{"compound": "tetragonal Cu2GaBS4", "space_group": "I-42m", "method": "hybrid DFT (HSE06)", "theoretical bandgap [eV]": 1.89}
{"compound": "NiAs-type IrSn", "space_group": "P63/mmc", "system": "+0.5% biaxial strain in the (11-20) plane", "method": "SOGGA", "theoretical bandgap [eV]": 0.00}
{"compound": "MgC2", "space_group": "P42/mnm", "system": "+1.6% biaxial strain in the (110) plane, other dimensions held", "method": "hybrid DFT (HSE06)", "theoretical bandgap [eV]": 3.90}
{"compound": "trigonal ordered Mg0.75Zn0.25O", "space_group": "P3m1", "system": "uniaxial strain ε = +1% along [0001]", "method": "hybrid DFT (HSE06)", "theoretical bandgap [eV]": 3.70}
{"compound": "tetragonal LaOsSi3", "space_group": "I4mm", "system": "fixed LaFeSi3 cell", "method": "hybrid DFT (HSE06)", "theoretical bandgap [eV]": 0.00}
{"compound": "Sr2Li2HfSe5", "space_group": "C2/m", "system": "-1% biaxial strain in the (001) plane", "method": "DFT (PBEsol)", "theoretical bandgap [eV]": 0.48}
{"compound": "orthorhombic Ca2SnSe2S", "space_group": "Imm2", "system": "(001)-plane biaxial strain: +1.5%", "method": "TPSSh", "theoretical bandgap [eV]": 1.84}
{"compound": "CaCdAl8O14", "space_group": "C2", "system": "+1.5% uniaxial strain along [010]", "method": "HISS", "theoretical bandgap [eV]": 6.09}